Computed values

Task: estimate the HSE06 + spin-orbit coupling result for electron transport in RbLu(SO4)2 (P2/c, #13).
Answer: maximum PF/τ at 600 K 10 ×10¹⁰ W/(m K² s) and maximum PF/τ at 900 K 14 ×10¹⁰ W/(m K² s)

Task: estimate the r2SCAN + spin-orbit coupling result for electrons in rhombohedral Sb2Te3 (R-3m) (remark: The undoped crystal's own electrons and holes change the coefficient by 10 μV/K or more up to 10¹⁸ per cm³ at 300 K, up to 10¹⁹ at 600 K and up to 10²⁰ at 900 K, and the second set's often at heavier doping and lower temperature too. Those values, of which some even have their sign reversed, hang on the gap, and on giving electrons and holes the same relaxation time. r2SCAN usually makes a gap too narrow. HSE06 gives these bands a gap of 0.04 eV).
Answer: maximum PF/τ at 600 K 52 ×10¹⁰ W/(m K² s) and maximum PF/τ at 900 K 100 ×10¹⁰ W/(m K² s)

Q: What does HSE06 + spin-orbit coupling give for electron transport in Mg2TeS (I-42d, #122)?
A: The maximum PF/τ at 300 K is 6.5 ×10¹⁰ W/(m K² s), the maximum PF/τ at 600 K is 22 ×10¹⁰ W/(m K² s) and the maximum PF/τ at 900 K is 41 ×10¹⁰ W/(m K² s).

Q: What does r2SCAN + spin-orbit coupling give for free holes in Ca2AuN (Cmcm, #63) (remark: The undoped crystal's own electrons and holes change the coefficient by 10 μV/K or more up to 10²⁰ per cm³ at 300 K, up to 10²⁰ at 600 K and up to 10²¹ at 900 K, and the second set's often at heavier doping and lower temperature too. Those values, of which some even have their sign reversed, hang on the overlap, and on giving electrons and holes the same relaxation time. r2SCAN can close a real gap. HSE06 gives these bands no gap)?
A: The maximum PF/τ at 300 K is 16 ×10¹⁰ W/(m K² s).

Task: estimate the HSE06 + spin-orbit coupling result for free holes in CaSb2Te4 (R-3m, #166).
Answer: maximum PF/τ at 600 K 8.6 ×10¹⁰ W/(m K² s) and maximum PF/τ at 900 K 16 ×10¹⁰ W/(m K² s)

Q: What does HSE06 + spin-orbit coupling give for free holes in Cu2Al2TeS3 (C2, #5)?
A: The maximum PF/τ at 300 K is 24 ×10¹⁰ W/(m K² s), the maximum PF/τ at 600 K is 45 ×10¹⁰ W/(m K² s) and the maximum PF/τ at 900 K is 53 ×10¹⁰ W/(m K² s).

Task: estimate the DFT-HSE06 result for electrons in Ca4Ti3O10 (Pbca).
Answer: maximum PF/τ at 300 K 9.9 ×10¹⁰ W/(m K² s), maximum PF/τ at 600 K 22 ×10¹⁰ W/(m K² s) and maximum PF/τ at 900 K 39 ×10¹⁰ W/(m K² s)

Task: estimate the HSE06 + spin-orbit coupling result for free holes in Cu2HgSiSe4 (I-42m, #121).
Answer: maximum PF/τ at 300 K 11 ×10¹⁰ W/(m K² s), maximum PF/τ at 600 K 40 ×10¹⁰ W/(m K² s) and maximum PF/τ at 900 K 68 ×10¹⁰ W/(m K² s)

Task: estimate the r2SCAN + spin-orbit coupling result for free holes in pseudowollastonite-type barium germanate (C2/c, #15) (remark: The holes are so heavy that they may hop rather than move in bands, which the calculation assumes).
Answer: maximum PF/τ at 300 K 4.7 ×10¹⁰ W/(m K² s)

Q: What does HSE06 + spin-orbit coupling give for electron transport in LaCuSn (P6_3/mmc, #194)?
A: The maximum PF/τ at 600 K is 5.7 ×10¹⁰ W/(m K² s).

Task: estimate the HSE06 + spin-orbit coupling result for free holes in aluminum monoselenide (P6_3/mmc, #194).
Answer: maximum PF/τ at 600 K 21 ×10¹⁰ W/(m K² s) and maximum PF/τ at 900 K 33 ×10¹⁰ W/(m K² s)

Task: estimate the r2SCAN + spin-orbit coupling result for electron transport in ammonium aluminum carbonate hydroxide (Pnma, #62).
Answer: maximum power factor divided by relaxation time at 300 K with a Seebeck coefficient magnitude of at least 100 μV/K 3.3 ×10¹⁰ W/(m K² s)

Q: What does HSE06 + spin-orbit coupling give for holes in BiScTeO6 (P-31c)?
A: The maximum PF/τ at 300 K is 6.6 ×10¹⁰ W/(m K² s).

Task: estimate the HSE06 + spin-orbit coupling result for electron transport in Sb4Se3 (R-3m, #166).
Answer: maximum PF/τ at 300 K 13 ×10¹⁰ W/(m K² s), maximum PF/τ at 600 K 27 ×10¹⁰ W/(m K² s) and maximum PF/τ at 900 K 34 ×10¹⁰ W/(m K² s)

Task: estimate the HSE06 + spin-orbit coupling result for holes in Ba2PdHfO6 (Fm-3m).
Answer: maximum PF/τ at 300 K 20 ×10¹⁰ W/(m K² s), maximum PF/τ at 600 K 43 ×10¹⁰ W/(m K² s) and maximum PF/τ at 900 K 53 ×10¹⁰ W/(m K² s)

Task: estimate the HSE06 + spin-orbit coupling result for free holes in NiPd3S4 (P4_2/m, #84).
Answer: maximum PF/τ at 300 K 12 ×10¹⁰ W/(m K² s), maximum PF/τ at 600 K 25 ×10¹⁰ W/(m K² s) and maximum PF/τ at 900 K 33 ×10¹⁰ W/(m K² s)

Q: What does DFT-HSE06 give for holes in beta-GeSe2 (P21/c)?
A: The maximum PF/τ at 900 K is 11 ×10¹⁰ W/(m K² s).

Q: What does HSE06 + spin-orbit coupling give for free holes in W2Se3S (P-6m2, #187)?
A: The maximum PF/τ at 300 K is 7.6 ×10¹⁰ W/(m K² s), the maximum PF/τ at 600 K is 17 ×10¹⁰ W/(m K² s) and the maximum PF/τ at 900 K is 27 ×10¹⁰ W/(m K² s).

Q: What does HSE06 + spin-orbit coupling give for electron transport in W3Se2S4 (P3m1, #156)?
A: The maximum PF/τ at 300 K is 12 ×10¹⁰ W/(m K² s), the maximum PF/τ at 600 K is 27 ×10¹⁰ W/(m K² s) and the maximum PF/τ at 900 K is 49 ×10¹⁰ W/(m K² s).

Task: estimate the r2SCAN + spin-orbit coupling result for free holes in Ni2W(CN)8 (I4/mcm, #140) (remark: The undoped crystal's own electrons and holes change the coefficient by 10 μV/K or more up to 10¹⁸ per cm³ at 900 K, and the second set's often at heavier doping and lower temperature too. Those values hang on the gap, and on giving electrons and holes the same relaxation time. r2SCAN usually makes a gap too narrow).
Answer: maximum PF/τ at 600 K 6.6 ×10¹⁰ W/(m K² s) and maximum PF/τ at 900 K 6.4 ×10¹⁰ W/(m K² s)

Q: What does HSE06 + spin-orbit coupling give for free holes in Rb2Hg2PdBr8 (C2/m, #12)?
A: The maximum PF/τ at 300 K is 7.4 ×10¹⁰ W/(m K² s), the maximum PF/τ at 600 K is 6.3 ×10¹⁰ W/(m K² s) and the maximum PF/τ at 900 K is 6.5 ×10¹⁰ W/(m K² s).

Task: estimate the HSE06 + spin-orbit coupling result for free holes in W3MoS8 (P-6m2, #187).
Answer: maximum power factor divided by relaxation time at 300 K with a Seebeck coefficient magnitude of at least 100 μV/K 2.4 ×10¹⁰ W/(m K² s), maximum power factor divided by relaxation time at 600 K with a Seebeck coefficient magnitude of at least 100 μV/K 8.0 ×10¹⁰ W/(m K² s) and maximum power factor divided by relaxation time at 900 K with a Seebeck coefficient magnitude of at least 100 μV/K 23 ×10¹⁰ W/(m K² s)

Q: What does r2SCAN + spin-orbit coupling give for free holes in Ru2B3 (P6_3/mmc, #194) (remark: The undoped crystal's own electrons and holes change the coefficient by 10 μV/K or more up to 10²¹ per cm³ at 300 K, up to 10²¹ at 600 K and up to 10²¹ at 900 K, and the second set's often at heavier doping and lower temperature too. Those values hang on the overlap, and on giving electrons and holes the same relaxation time. r2SCAN can close a real gap)?
A: The maximum PF/τ at 600 K is 0.87 ×10¹⁰ W/(m K² s) and the maximum PF/τ at 900 K is 1.7 ×10¹⁰ W/(m K² s).

Q: What does HSE06 + spin-orbit coupling give for electron transport in La6ZnGe2S14 (P3, #143)?
A: The maximum PF/τ at 900 K is 19 ×10¹⁰ W/(m K² s).